compound & theory & Sc-Br bond length in the transition state (breaking bond) [Å] & Br-Si bond length in the transition state (forming bond) [Å] & rigid-slab imaginary frequency at the first-order saddle point, given as a positive number [cm^-1] & net QTAIM charge on the adsorbate in the transition state [e] & zero-point energy correction to the forward activation energy [eV] \\
\hline
reaction ScBr3* + Si* → ScBr2* + SiBr* on Sc/Si-terminated ScSi(010) (axes c < a < b) & rev-vdW-DF2 & 3.93 & 2.83 & 25 & -1.35 & -0.02 \\